RPBE predicts that interstitial C at the Σ5 (310)[001] symmetric tilt grain boundary in L12 Al3Sc (0.95 solute atoms per nm²) (remark: not checked against measurements) has a segregation energy from the same sort of site in bulk Al$_{3}$Sc (negative if bound) at the most stable site of -0.75 eV.